reaction Ru(tmm)(CO)3* → Ru(CH2C(CH)CH2)(CO)3* + H* on Al-terminated RuAl(100) precovered with 22.3 Ru per nm², 1.61 nm² cell, tmm: trimethylenemethane / optB88-vdW//rev-vdW-DF2 (remark: the same calculation in rev-vdW-DF2 missed its lab check on clean surfaces' barriers; the program warned about an electronic state; the search may have missed a lower arrangement of the layer; it binds differently on the clean surface) / ΔEa,app (covered − clean), with gas-phase reference states: -4.32 eV
splitting of surface-bound SiH₂Br₂ into surface-bound SiHBr₂ and one hydrogen adatom on the molybdenum/silicon-terminated (110) face of tetragonal MoSi₂ / harmonic transition-state theory on RPBE//rev-vdW-DF2 (remark: it probably has a faster way to split; no saddle was found on the path) / log10(kf/s⁻¹) at 200 °C: 12.9 / log10(kf/s⁻¹) at 300 °C: 13.0 / log10(kf/s⁻¹) at 400 °C: 13.0 / log10 of the backward rate constant in site⁻¹ s⁻¹ at 300 °C and unit coverages: 12.3 / reactive sticking coefficient at 300 °C (log10): 0.0
amorphous ternary oxide containing indium and gallium in a mole ratio of 1 to 5, In atom (bonded to 6 O; to 5 O without the defect; 3.28 Å from the defect) at an O vacancy holding one H (charge +1; as H on metal; the missing O was bonded to 1 In and 2 Ga; nearest metals Ga at 1.7 Å, In at 2.1 Å, Ga at 2.3 Å, Ga at 3.2 Å and Ga at 3.4 Å) / r2SCAN (remark: not checked against measurements; a learned potential made the glass; without the cell's charged background, about 0.2 eV higher per unit of positive charge; with the core hole its sign may differ) / initial-state contribution to the In 1s binding energy shift from the average over In atoms in the defect-free film: 0.41 eV / In 1s binding energy shift in the initial-state approximation, relative to the same atom without the defect: 0.00 eV
short-circuited WSi₂(110)/wurtzite Al₀.₈₆Sc₀.₁₄N(0001)/WSi₂(110) capacitor, 8 cation planes thick, ordered alloy with zigzag chains of the rarer cation, tetragonal WSi2 strained to fit the film, abrupt single-domain model / HSE06 band edges on the r²SCAN+rVV10 line-up (remark: this method missed its lab check; the electrode is strained by up to 7.7%; an electrode reconstructed) / n-type Schottky barrier with polarisation pointing away from the interface: 1.96 eV / electron barrier height for polarization directed toward the interface: 2.39 eV / hole barrier height for polarization directed away from the interface: 2.99 eV / Schottky barrier for holes ΦBp (P toward the contact): 2.56 eV
amorphous SiO₂ with free OH at a surface density of 1.4 groups/nm², one impact of a neutral 25 eV Kr atom, incident along the normal, aimed at a point 0.1 Å from the highest Si atom, on a line that passes 1.28 Å from O at the top and 1.96 Å from H 0.1 Å above the top, slab at 0 K, depths below the host's highest atom, negative above it / r²SCAN molecular dynamics (remark: the total energy wasn't well conserved; one trajectory, not a mean; a learned potential made the glass) / change in potential energy ΔU at t = 405.5 fs: 9.29 eV
the reaction Ru(CH2CHCHCH2)(CO)3* → Ru(CH2CHCHCH2)(CO)2* + CO* on Ru(0001) / harmonic transition-state theory on rev-vdW-DF2 (remark: this method missed its lab check on barriers; a ligand is bound by another atom than usual) / log10(kf/s⁻¹) at 200 °C: 6.7 / log10(kf/s⁻¹) at 300 °C: 8.0 / log10(kf/s⁻¹) at 400 °C: 8.9
ZrN (space group Fm3̄m, No. 225), yttrium dopant on a zirconium site (Y_{Zr}) / optB86b-vdW on r²SCAN geometries (remark: not checked against measurements) / heat of solution of yttrium (references: bulk Y and bulk Zr): 0.12 eV
Rh interstitial in a-ZrSiO₄, charge -1, Fermi level at mid-gap, mean over cells' lowest sites / r²SCAN+rVV10 on r²SCAN geometries (remark: not checked against measurements; a learned potential made the glass) / incorporation energy with respect to bulk Rh: 3.45 eV / E_sol vs. isolated Rh atom: -2.34 eV
ordered Hf₀.₅Zr₀.₅O₂ (space group Pc, No. 7), lanthanum-magnesium pair (La_{Hf}–Mg_{Hf}), polar orthorhombic phase, Hf and Zr in alternate (001) planes, charge 0, spin 1/2, about C1 symmetry, nucleus: Zr with 7 O at 2.04 to 2.30 Å, 2.1 Å from the atom with the most spin / r²SCAN on HSE06 geometries (remark: a lower, rearranged state exists; the isotropic part lacks core polarization; in a test radical the isotropic part was over 25% off the all-electron value) / anisotropic component (A∥ − A_iso)/2 of the ⁹¹Zr hyperfine tensor: 0.52 MHz
a-SiC:H (42 at.% H, Si₄₀C₄₄H₆₀), reaction Si-CH3 + HBr → Si-Br + CH4 of one molecule with one Si-CH3 bond, at one 1.87 Å bond picked for a low transition state, with the attacked Si bonded to 1 H and 3 C, and the leaving C to 3 H and 1 Si at angles of 107°, 112° and 114° to the bond / r²SCAN on r²SCAN+rVV10 geometries (remark: barely checked against measurements; the glass is a bond-switching model; probably about 0.2 eV too low, to judge by coupled cluster on molecules; a higher saddle may lie on the way) / TS energy (relative to the isolated molecule and bare glass): 1.09 eV / barrier height from the molecule's lowest-energy configuration adjacent to the bond: 0.70 eV
perovskite cell of 8 KTaO₃ units with 4 of its tantalum atoms replaced by niobium, one quasi-random cell, stress-free, space group Cc, pseudocubic axes a ≤ b ≤ c / LDA (remark: the same calculation in r2SCAN+rVV10 missed its lab check; the cell is polar, so this may be a frozen ferroelectric's response; the soft mode is very sensitive to the pseudopotentials) / frequency of the a-polarised soft phonon: 80 cm⁻¹ / frequency of the b-polarised soft phonon: 65 cm⁻¹ / frequency of the soft mode polarized along c: 65 cm⁻¹ / soft-mode fraction of the ionic dielectric tensor component ε_ion,aa: 0.20 / ratio of the soft-mode dielectric strength to the ionic permittivity along b: 0.13 / relative contribution of the soft mode to the lattice dielectric constant along c: 0.13
amorphous In-Ga-Zn oxide (In:Ga:Zn = 2:1:3), O atom (bonded to 2 In and 2 Zn at 1.99 to 2.22 Å), defect-free, quenched sample 3 / r2SCAN (remark: such values missed their lab check; a learned potential made the glass) / oxygen-17 quadrupolar coupling C_Q: -3.66 MHz / electric field gradient asymmetry parameter: 0.33
BN (space group F4̄3m, No. 216), chromium dopant on a boron site (Cr_{B}), charge 0, spin 3/2, about C2v symmetry, nucleus: Cr with 4 N at 1.81 to 1.82 Å, part of the defect and with the most spin / DD-PBE0 on HSE06 geometries / Voronoi spin population of the atom: 2.641 electrons
gas-phase ligand exchange Cu(hfac)(vtms) + BH3 → CuH(vtms) + BH2OC(CF3)(CHC(CF3)(O)), hfac: hexafluoroacetylacetonate, vtms: vinyltrimethylsilane, SiC5H12 / PW6B95-D3(BJ)//ωB97X-D3(BJ) (remark: not checked against measurements) / ΔrH(298 K): 17.9 kJ mol⁻¹
C on O's site with added H near the interface of amorphous Al2O3 on amorphous InGaZnO4, 3.5 Å into the amorphous InGaZnO4 from interface 2 / HISS (remark: one site in one model; one charge is only metastable; the passivant doesn't stay bonded at the defect; includes a wider rearrangement of the stack; an unsure charge correction; the same calculation in HSE06 missed its lab check) / Et − Ev (+5/+4), a-InGaZnO₄: 4.99 eV
polar orthorhombic (Pca21) HfO2 with La on 3.12% of the cation sites, Y on 3.12% of the cation sites and compensating vacancies on 1.56% of the O sites, stress-free, one quasi-random Hf30LaYO63 cell, single domain, axis 1 the long one and 3 along the polarization as counted from fluorite / r²SCAN+rVV10 (remark: not checked against measurements) / stiffness matrix element C44: 94 GPa / stiffness matrix element C55: 90 GPa / stiffness matrix element C66: 126 GPa
amorphous ternary oxide containing indium and zinc in a mole ratio of 1 to 3, Zn atom (bonded to 4 O; 2.49 Å from the defect) at interstitial H (charge +1; as a hydroxyl; nearest metals Zn at 2.4 Å, Zn at 2.4 Å, Zn at 2.5 Å, Zn at 2.5 Å and In at 3.0 Å) / LAK on r²SCAN geometries (remark: such values missed their lab check; a learned potential made the glass; includes a lasting rearrangement of the glass) / ⁶⁷Zn quadrupole coupling constant (C_Q): -18.1 MHz
bixbyite-structure Y₂O₃(111) surface hydroxylated with 3.1 bridge-bonded OH per nm², reaction O-H* + Y(EtCp)3 → O-Y(EtCp)2* + EtCpH (first ligand exchange), 1.94 nm² cell / RPBE//r²SCAN+rVV10 (remark: not checked against measurements) / energy of reaction between isolated reactants and isolated products: 0.30 eV / E(separated products, best site found) − E(separated reactants): 0.02 eV / reaction energy to the adsorbed product state, referenced to the separated reactants, before desorption: 0.85 eV / energy cost of desorbing the gaseous product from the surface: -0.55 eV
amorphous ternary oxide containing indium and gallium in a mole ratio of 3 to 1, O atom (bonded to 2 In and 1 Ga; to 3 In and 1 Ga without the defect; 2.79 Å from the defect) at an O vacancy holding two H (charge 0; as two H on metals; the missing O was bonded to 2 In and 2 Ga; nearest metals Ga at 1.8 Å, In at 2.3 Å, Ga at 2.5 Å, In at 2.6 Å and Ga at 3.5 Å) / HSE06 on r²SCAN geometries (remark: such values missed their lab check; a learned potential made the glass) / oxygen-17 quadrupolar coupling C_Q: 5.22 MHz
NiSi (space group Pnma, No. 62), unsupported 1.11-nm-thick nanosheet with (001) faces, made, 16 atomic layers, both faces Si-terminated and cut 0.59 Å above the next Ni layer, with 5.9 N atoms/nm² adsorbed in an ordered layer on the top face / r2SCAN / N height above the topmost atom of the film: 0.57 Å / shortest N–Si adsorbate–substrate distance: 1.77 Å / shortest N–Ni adsorbate–substrate distance: 2.09 Å
reaction Ti(N(CH3)2)3(Cp)* → Ti(cyclo[CCHCHCHCH])(N(CH3)2)3* + H* on Si-terminated C54-TiSi2(111) precovered with 7.7 CH3 per nm², 1.82 nm² cell / harmonic transition-state theory on rev-vdW-DF2 (remark: this method missed its lab check on clean surfaces' barriers; the surface itself rearranges; an adsorbed state may be short-lived; the barrier may be too high, as the path starts above the reactants' lowest state; the layer rearranges into a higher form than its reference, and a lower one may exist; may be too fast, as any rise to the separated fragments isn't counted) / log10(kf/s⁻¹) at 200 °C: -18.5 / log10(kf/s⁻¹) at 300 °C: -13.4 / log10(kf/s⁻¹) at 400 °C: -9.9
bare Ge(100) in the p(2×2) buckled-dimer reconstruction, surface Ge atom (bonded to 3 Ge, and to Si of the adsorbate; 0.5 Å below the adsorbate-free surface's top heavy atom) beside reacted SiI4 (split into I2Si (on Ge) and 2 × I (on Ge)), coverage 0.78 per nm² / r²SCAN+rVV10 (remark: other products may be lower) / minimum bond distance r_min(Ge–Ge): 2.43 Å / longest Ge-Ge bond distance: 2.51 Å / Ge–Si bond length to the adsorbate: 2.48 Å
baddeleyite-type HfO₂, nickel interstitial defect (Niᵢ), net spin 0 μB at charge +2 and 1 μB at charge +1 / DD-r²SCAN + one-dimensional multiphonon theory with HSE06 coupling (remark: a lower electronic state was found; the host also self-traps holes; such values missed their lab check badly, and real capture can be far faster) / hole-capture cross section of the +1 charge state at room temperature, direct multiphonon process: 1.7e-23 cm²
chlorinated rutile TiO2(110), with 2.6 terminal Cl and 2.6 bridging Cl per nm², surface Ti atom (bonded to 4 O and Cl, and to F of the adsorbate; 2.6 Å below the adsorbate-free surface's top heavy atom) beside reacted F2 (split into 2 × F (on Ti)), coverage 0.87 per nm² / r²SCAN on r²SCAN+rVV10 geometries (remark: other products may be lower) / Ti Bader charge (ground state): 2.30 e
β-Si3N4(0001) with 6.0 NH2 and 6.0 NH per nm², band of the rock of NH2 bonded to Si (the higher in wavenumber of 2 such; one mode per cell) at the reacting site after the step N-H* + HfCp(NMe2)3 → N-Hf(C5H5)(NMe2)2* + HNMe2, 1.5 nm² cell / rev-vdW-DF2 (remark: not checked against measurements; the product may have lower forms) / IR intensity per cell from the dynamic dipole normal to the surface: 2.8 km/mol
aqueous cleavage of the Ge-O bond in Ge(GeH₃)₃-OGeH₃ (cluster model of germanium's native oxide) by HCl, 3 further explicit waters, etchant at 1 mol/L, its parts already together, associative path / ωB97M-V/SMD//B3LYP-D4 (remark: this method missed its lab check; no saddle was found, so a constrained structure stands in for it) / ΔG of TS1 for Ge-Cl bond formation at 25 °C with respect to the separate reactants: 22.8 kJ mol⁻¹ / G_rel(TS2) at 25 °C (Ge–O bond rupture, isolated reactants = 0): -13.4 kJ mol⁻¹
Mo diffusion along the coincidence interface of Rh(111) with Si-terminated 3C-SiC(111), matched at 4:3 surface cells, rotated by 30°, SiC strained by 0.7% and 0.7% / PBEsol (remark: the same calculation in r2SCAN missed its lab check; an idealized interface) / Mo–V pair migration energy along [1̄01] (Rh sites): 2.29 eV / Mo–V pair migration energy along [12̄1] (Rh sites): 2.29 eV
diamond cubic Si (space group Fd-3m), S on Si's site next to S on Si's site, charge +1, spin 1/2, about D3d symmetry, nucleus: Si with 4 Si at 2.35 to 2.36 Å, 4.51 Å from the atom with the most spin, mean of 6 alike / HSE06 (remark: probably depends on the cell's size; sensitive to the k-mesh; the isotropic part lacks core polarization) / ²⁹Si HFC Axx (principal value of smallest magnitude): -7.76 MHz / middle principal silicon-29 HFC value by magnitude: -7.86 MHz / largest-magnitude principal component of A(²⁹Si): -7.98 MHz
vacuum-separated Hf₀.₅Zr₀.₅O₂ (111) slab containing 6 cation planes and constructed from the non-centrosymmetric orthorhombic structure (space group Pca2_1), polar axis c, Hf and Zr in alternate planes, with 1 × (OH⁻ added on the positive face and H⁺ added on the negative face), doped with 1 Si for Hf per 45 Å² cell, dopants in the outermost cation layer at the polarization's negative face / r²SCAN+rVV10 (remark: not checked against measurements; includes a lasting rearrangement of the host; sensitive to the arrangement of H; the k-mesh can miss a band edge) / ionization potential (IP) on the positive-polarization side: 6.57 eV / ionization potential of the negatively polarized surface: 6.83 eV / electron affinity χ of the positively poled surface: 2.75 eV / electron affinity χ of the negatively poled surface: 3.00 eV / calculated electronic band gap (counting any surface states): 3.83 eV
BeTe (space group F-43m), in shear on (111) along [1-10], other stresses relaxed / RPBE / Cauchy shear stress τ under 21% shear deformation: 5.78 GPa / Cauchy shear stress τ under 24.5% shear deformation: 6.32 GPa / Cauchy shear stress τ under 28% shear deformation: 6.74 GPa / Cauchy shear stress τ under 31.5% shear deformation: 7.05 GPa / Cauchy shear stress τ under 35% shear deformation: 7.24 GPa / Cauchy shear stress τ under 36.8% shear deformation: 7.27 GPa
monoclinic (P21/c) ZrO2 with Ca on 6.25% of the cation sites and W on 6.25% of the cation sites, stress-free, one quasi-random Zr28Ca2W2O64 cell / r²SCAN+rVV10 / mean Bader charge on Ca atoms: 1.57 e
gas-phase adduct of Al(C₂H₅)₃ with PH₃ preceding protonolysis to Al(C₂H₅)₂(PH₂) and C₂H₆, singlet / ωB97X-D3(BJ) / r_H–C (bond formed during the reaction): 3.68 Å / H-C MBO (bond formed on reaction): 0.00